Calculated properties

r2SCAN meta-GGA predicts that an In atom (bonded to 5 O; 3.58 Å from the defect) at interstitial H (charge -1; as a hydroxyl; nearest metals Ga at 2.5 Å, Ga at 2.5 Å, In at 2.6 Å, In at 2.7 Å and In at 2.8 Å) in In-Ga-Zn oxide (amorphous, 4:1:1 metal atomic ratio) (remark: such values missed their lab check, which had only other elements; a learned potential made the glass; the structure isn't a minimum in HSE06; metals trap two of the electrons, and in HSE06 such forms are almost never as stable as charge +1; the sign means little, as η is near 1) has a quadrupole coupling C_Q of ¹¹⁵In of -275 MHz and a field-gradient asymmetry η of 0.96.
DD-PBE0 on HSE06 geometries gives Ba on Hf's site next to Zr on Hf's site in monoclinic HfO2 [P21/c] (charge -1, spin 1/2, about C1 symmetry, nucleus: Hf with 7 O at 1.98 to 2.31 Å, 2.29 Å from the atom with the most spin) (remark: this charge is never the stable one) a net spin on the atom (in its Voronoi cell) of -0.012 electrons.
optB86b-vdW on r2SCAN geometries gives Y impurity in TiC [Fm-3m] (element-rich limits at μ_i = μ_i(pure element) or where a vacancy formation energy reaches zero, other compounds neglected) (remark: the same calculation in r2SCAN missed its lab check; this route is in doubt) an equilibrium activation energy of diffusion by Ti vacancies, from its most stable site (Ti-rich) of 9.55 eV and an equilibrium activation energy of diffusion by Ti vacancies, from its most stable site (C-rich) of 8.69 eV.
ωB97M-V/C-PCM//B3LYP-D4 gives Si(OSiH3)2(SiH3)-H + OH⁻ + N(CH3)4⁺ (aq), Si-H bond cleavage (Si native oxide cluster model) (associative mechanism, 3 additional explicit waters, preformed etchant complex at 1 mol/L) (remark: this method missed its lab check; in ωB97M-V/SMD it lies below a neighboring minimum, so is no barrier from that side) a Gibbs energy of the third transition state relative to the separated reactants (H transfer, 25 °C) of -4.3 kJ/mol.
transition-state theory on HSE06-D3(BJ)//r2SCAN+rVV10 with a CCSD(T) cluster correction gives the etch step (*O)2SiF2 + Cl2(g) → (*O)SiClF2 + *OCl (Cl2 breaking the Si-O back bond; once the site has reacted with 1 HF) on a-SiO2 surface with OH coverage of 4.1 nm⁻² (at the Si atom initially bonded to two F (1.57, 1.58 Å) and two O (1.60, 1.61 Å), 1.60 Å bond cleaved, 1.45 nm² surface cell) (remark: r2SCAN+rVV10 missed its lab check on barriers; a higher saddle may lie on the way; a lower path may exist; a spin crossing wasn't calculated; one patch of a glass that a learned potential made; one site of one small amorphous model; the surface is metastable, as it has a lower form) a log10 of the rate of crossing the barrier in s⁻¹ (from the gas at 1 Torr, per free site, 25 °C) of -50.9, a log10 of the rate of crossing the barrier in s⁻¹ (from the gas at 1 Torr, per free site, 250 °C) of -28.1, a log10 of the rate of crossing the barrier in s⁻¹ (from the gas at 1 Torr, per free site, 600 °C) of -15.8, a log10 of the rate constant of crossing the barrier in s⁻¹ (from the adsorbed state, 25 °C) of -48.1, a log10 of the rate constant of crossing the barrier in s⁻¹ (from the adsorbed state, 250 °C) of -22.3 and a log10 of the rate constant of crossing the barrier in s⁻¹ (from the adsorbed state, 600 °C) of -8.5.
r2SCAN meta-GGA gives BAs [F-43m] (in tension along [211], other stresses relaxed) a transverse strain (along [01-1], at 15% tensile strain) of -1.0 %, a transverse strain (along [01-1], at 16.2% tensile strain) of -1.1 %, a transverse strain (along [01-1], at 17.5% tensile strain) of -1.1 %, a transverse strain (along [01-1], at 18.1% tensile strain) of -1.1 %, a transverse strain (along [01-1], at 18.8% tensile strain) of -1.1 % and a transverse strain (along [01-1], at 20% tensile strain) of -1.1 %.
HSE06 hybrid DFT predicts that a V_O–N complex near the a-Al2O3/β-Ga2O3(-201) interface (at a depth of 1.1 Å inside the β-Ga2O3, measured from interface 1) (remark: one site in one model) has a net spin moment (charge state +1) of 0.00 μB, a length of the N atom's shortest bond, to O (charge state +1) of 1.494 Å and an intrinsic atomic orbital (IAO) charge of the N atom (charge state +1) of -0.48 e.
HSE06 on r2SCAN geometries gives an O atom (bonded to 2 In and 2 Zn; 3.24 Å from the defect) at an O vacancy (charge +2; the missing O was bonded to 3 In; nearest metals In at 2.1 Å, In at 2.3 Å, In at 2.4 Å, In at 3.0 Å and In at 3.2 Å) in In-Ga-Zn oxide (amorphous, 5:1:6 metal atomic ratio) (remark: such values missed their lab check; a learned potential made the glass) a quadrupole coupling C_Q of ¹⁷O of -2.27 MHz.
r2SCAN+rVV10//rev-vdW-DF2 predicts that (CH3)3CNH2* → CH3C(CH2)(CH3)NH2* + H* on Ir(111) precovered with 2.9 CH2CHCH2/nm² (1.03 nm² of surface per periodic cell) (remark: the same calculation in rev-vdW-DF2 missed its lab check on clean surfaces' barriers) has an activation barrier from the adsorbed reactant of 0.66 eV and an energy of the transition state less that on the clean surface, both relative to the gas of 0.61 eV.
r2SCAN-D4/SMD//B3LYP-D4 gives the Si(OH)3-NHSiH3 + H3O⁺ acid hydrolysis reaction in water (Si–N cleavage, silicon nitride cluster model) (associative attack at 1 molar etchant, with 4 more water molecules included explicitly) (remark: this method missed its lab check) a Gibbs energy of the reactant complex relative to the separated reactants (25 °C) of 15.4 kJ/mol, a Gibbs energy of the first transition state relative to the separated reactants (Si-O forms, 25 °C) of 32.3 kJ/mol, a Gibbs energy of the first intermediate relative to the separated reactants (adduct, 25 °C) of 9.4 kJ/mol, a Gibbs energy of the second intermediate relative to the separated reactants (adduct, 25 °C) of 21.7 kJ/mol, a Gibbs energy of the third transition state relative to the separated reactants (Si-N breaks, 25 °C) of 26.6 kJ/mol and a Gibbs energy of the product complex relative to the separated reactants (25 °C) of -39.1 kJ/mol.
r2SCAN with semicore states gives an O atom (bonded to 2 Ga and 1 Zn at 1.84 to 2.04 Å) in amorphous Ga-Zn-O with Ga:Zn = 2:1 (non-defective cell, melt-quench realization 5) (remark: such values missed their lab check; a learned potential made the glass) a quadrupole coupling C_Q of ¹⁷O of 4.93 MHz.
r2SCAN ΔSCF on r2SCAN+rVV10 geometries predicts that a surface Al atom (bonded to 3 O, and to O of the adsorbate; 0.2 Å above the adsorbate-free surface's top heavy atom; one of 3 alike) beside intact adsorbed dicobalt hexacarbonyl tert-butylacetylene on pristine α-Al2O3(0001) (surface concentration Γ = 0.73 nm⁻²) (remark: its lab check passed, but had no case like this; a bond of the surface opens) has a core-level Al 2p3/2 binding-energy shift (relative to the substrate's own line) of 0.19 eV, an initial-state part of the Al 2p3/2 shift (relative to the substrate's own line) of -0.13 eV and a final-state (screening) part of the Al 2p3/2 shift (relative to the substrate's own line) of 0.32 eV.
HSE06 hybrid DFT predicts that a Cd-for-Sn substitution in rutile SnO2 [P42/mnm] (total magnetic moment 1 μB for q = -1 and 0 μB for q = -2) has a mass-weighted displacement ΔQ between the charge states (-1/-2) of 1.34 amu^½ Å and a largest displacement of an atom between the charge states (-1/-2) of 0.09 Å.
LAK on r2SCAN geometries gives an H atom (neighbours Ga at 1.66 Å (which has 4 O), Zn at 1.78 Å (3 O); nearest O at 2.89 and 2.92 Å) at an O vacancy holding one H (charge +1; as H on metal; the missing O was bonded to 1 In, 1 Ga and 1 Zn; nearest metals Zn at 2.0 Å, Ga at 2.0 Å, In at 2.9 Å, Ga at 3.1 Å and Ga at 3.2 Å) in amorphous In-Ga-Zn oxide (In:Ga:Zn = 1:2:1) (remark: such values missed their lab check, which had only other elements; a learned potential made the glass) a quadrupole coupling C_Q of ²H of 0.069 MHz and a field-gradient asymmetry η of 0.27.
r2SCAN+rVV10 gives the reaction Ta-O + HCl → Ta-Cl + H-O of one molecule with one Ta-O bond in vitreous Ta2O5 (final state, r(Ta–O) = 1.92 Å before reaction, one bond chosen for a low product energy, attacked TaO_5, leaving OTa_2, angle to the bond 132°) (remark: a learned potential made the glass; other bonds change too; the molecule splits at another bond first; the attacked bond doesn't fully break) a distance from the attacked Ta to the leaving O of 2.11 Å, a distance from the attacked Ta to the molecule's Cl of 3.05 Å, a distance from the molecule's Cl to the transferred H of 2.67 Å and a distance from the leaving O to the transferred H of 0.99 Å.
binary-encounter-Bethe (BEB) theory on G0W0 levels//ωB97X-D3(BJ) gives gaseous Si(OMe)3(O2CH) (name: (formato)trimethoxysilane) (remark: not checked against measurements) a total electron-impact ionization cross section at 100 eV of 21.3 Å², a total electron-impact ionization cross section at 200 eV of 17.8 Å², a total electron-impact ionization cross section at 500 eV of 10.9 Å² and a total electron-impact ionization cross section at 1000 eV of 6.68 Å².
RPBE//r2SCAN+rVV10 gives the reaction Hf(CF3COO)4* → Hf vacancy + Hf(CF3COO)4(g) at a top Hf atom (originally bonded to 6 F; already out on the surface, 6.3 Å from its lattice site) on fluorine-terminated m-HfO2(-111) with a F surface density of 18.3 nm⁻² (rebuilt surface geometry, in-plane cell area 1.31 nm²) (remark: not checked against measurements; crowded by its periodic images; includes a rearrangement of the surface; the surface has many rebuilt forms, and lower ones may exist; the surface is metastable, as it has a lower form) a desorption energy of the etch product of -0.11 eV.
binary-encounter-Bethe (BEB) theory on G0W0 levels//ωB97X-D3(BJ) gives gaseous NI2 (name: nitrogen diiodide) (remark: not checked against measurements) an electron energy at the peak of the ionization cross section of 58 eV.
LAK on r2SCAN geometries predicts that bulk AlSb (F-43m) in which 3.12% of the antimony sites are occupied by tellurium (impurity density 5.4×10²⁰ cm⁻³) (periodically arranged neutral impurities, cell dimensions from r2SCAN+rVV10 for the undoped crystal, no spin-orbit interaction) (remark: not checked against measurements; the sampled k-points may miss some valleys) has a Fermi level above the conduction band edge (undoped host with as many electrons in jellium) of 0.173 eV.
rev-vdW-DF2 predicts that a substitutional Ti impurity at a lattice site 2.3 Å beneath the (10-11) surface of Ru (remark: this method missed its lab check on pure metals) has a substitution energy (Ti taken from solid Ti, Ru returned to solid Ru) of -1.37 eV and a segregation energy (from the like site 4.4 Å deep, negative if this site is favored) of -0.27 eV.
transition-state theory on PBEsol with r2SCAN+rVV10's prefactor predicts that an Os monomer on W(100) (remark: the same calculation in r2SCAN+rVV10 missed its lab check on barriers) has a rate per path of hopping in the second easiest direction (25 °C) of 1.6e-24 s⁻¹, a rate per path of hopping in the second easiest direction (100 °C) of 2.9e-17 s⁻¹, a rate per path of hopping in the second easiest direction (250 °C) of 5.3e-09 s⁻¹ and a rate per path of hopping in the second easiest direction (400 °C) of 0.00021 s⁻¹.
r2SCAN meta-GGA predicts that He interstitial at the C-core 90° Shockley partial dislocation in SiC [F-43m] (Burgers vector 1/6⟨112⟩, line along ⟨110⟩, glide plane (111), core structure: glide set, with the double-period reconstruction, one defect per 12.3 Å of line) (remark: this method missed its lab check in Si) has a binding energy to the dislocation (positive if they attract, charge 0) of 1.19 eV.
DFT (PBEsol) gives the band of the Ga-O stretch of OH bonded to Ga (the lower in wavenumber of 2 such; one mode per cell) at the reacting site before the step O-H* + O-AlCl2* → (O)2AlCl* + HCl (earlier: AlCl3 monomer binds at O-H and loses Cl as HCl) on amorphous InGaZnO4 with 6.9 OH per nm² (1.2 nm² cell) (remark: not checked against measurements; one small patch, and a learned potential made the glass; other bonds also changed, which the equation doesn't show; rough, from few k-points) an infrared intensity (per cell, summed over both in-plane directions) of 200 km/mol.
r2SCAN+rVV10 predicts that NaCl-type AlN with 4.17% In and 4.17% Lu substitution on the cation sublattice (fully relaxed, single Al44In2Lu2N48 SQS) has an effective coordination number of N of 5.8 and a mean bond length of N of 2.044 Å.
ωB97M-V//r2SCAN+rVV10 predicts that the ligand transfer F* + SiFCl3 → Cl* + SiF2Cl2, which hands Cl to a top Zr atom (originally bonded to 6 F) on β-ZrF4 (100) surface (simulation cell with a 1.54 nm² cross-section parallel to the surface) (remark: not checked against measurements; the product has a lower form) has a reaction energy (from the separated reactants to the separated products) of 0.07 eV and a desorption energy of the gaseous product of 0.71 eV.
r2SCAN molecular dynamics predicts that one impact of a neutral 50 eV Ar atom on bare Ge(100) p(2x2) slab with tilted dimers (impinging along the normal, 0.1 Å off the middle of the widest gap between top atoms, lateral distances 1.88 Å to Ge sitting 1.6 Å below the top and 0.26 Å to Ge sitting 3.0 Å below the top, 0 K slab, depths referenced to the host's top atom (positive below, negative above)) (remark: one trajectory, not a mean) has a kinetic energy of the projectile (at 0.8 fs) of 50.03 eV, a kinetic energy of the projectile (at 5 fs) of 50.00 eV, a kinetic energy of the projectile (at 9.2 fs) of 49.82 eV, a kinetic energy of the projectile (at 13.4 fs) of 49.07 eV, a kinetic energy of the projectile (at 17.7 fs) of 46.56 eV and a kinetic energy of the projectile (at 22.1 fs) of 39.93 eV.
r2SCAN meta-GGA gives GaSb [F-43m] (constant hydrostatic P = 4 GPa, tension ∥ [111], other σ_ij relaxed, σ and ε referenced to the state under P alone) a transverse strain (along [1-10], at 1% tensile strain) of -0.2 %, a transverse strain (along [1-10], at 2.5% tensile strain) of -0.6 %, a transverse strain (along [1-10], at 5% tensile strain) of -1.0 %, a transverse strain (along [1-10], at 7.5% tensile strain) of -1.4 %, a transverse strain (along [1-10], at 10% tensile strain) of -1.8 % and a transverse strain (along [1-10], at 12.5% tensile strain) of -2.1 %.
PW6B95-D3(BJ)//ωB97X-D3(BJ) gives the product complex for the gas-phase ligand-exchange reaction Al(C2H5)2(CH3) + Zn(C2H5)2 → Al(C2H5)3 + Zn(C2H5)(CH3) (S = 0) (remark: not checked against measurements) an enthalpy at 298 K relative to the separated reactants of -52.4 kJ/mol.
DD-PBE0 on HSE06 geometries predicts that the complex formed by an O-for-P substitution and an In-site vacancy in InP (charge -1, spin 1/2, about Cs symmetry, nucleus: In with 4 P at 2.54 to 2.58 Å, 2.55 Å from the atom with the most spin, mean of 2 alike) (remark: the isotropic part lacks core polarization) has an isotropic ¹¹⁵In hyperfine coupling a of -86.4 MHz and an axial ¹¹⁵In hyperfine coupling b (A∥ = a + 2b) of 2.95 MHz.
PBEsol ΔSCF on r2SCAN+rVV10 geometries predicts that a C atom (bonded to 3 H and C; one of 2 alike) of intact adsorbed iPrOH on pristine β-Ga2O3(010) (surface concentration Γ = 0.73 nm⁻²) (remark: its lab check passed, but had no case like this; the surface is metastable, as it has a lower form) has a core-level C 1s binding energy (from the vacuum level of the adsorbate-free surface, calibrated to one measured line) of 290.71 eV.
rev-vdW-DF2//r2SCAN+rVV10 gives the reaction N-AlMe(OiPr)* + N2H4 → N-Al(OiPr)(NHNH2)* + CH4 (co-reactant's ligand exchange; following N-H* + AlMe2(OiPr) → N-AlMe(OiPr)* + CH4; the grafted Al is bonded to one N and one NH2 of the surface) on AlN(10-10) surface with every top-layer Al capped by one NH2 and every top-layer N capped by one H (cell cross-section 0.93 nm² parallel to the surface) (remark: not checked against measurements) an adsorption energy before reaction (negative if bound) of -0.52 eV, a reaction energy (from the separated reactants to the separated products) of -0.57 eV, a reaction energy (from the separated reactants to the separated products, at the best site found) of -1.11 eV, a reaction energy (from the separated reactants to the adsorbed products, before desorption) of -0.78 eV and a desorption energy of the gaseous product of 0.21 eV.
DD-PBE0 on r2SCAN geometries gives an extra Sn atom in porous organosilicate glass (SiCOH) with two methyl groups to three Si (Fermi level at mid-gap) (remark: not checked against measurements; the glass is a bond-switching model; a higher charge may be more stable; no lower charge was tried) a most stable charge state of 1 e.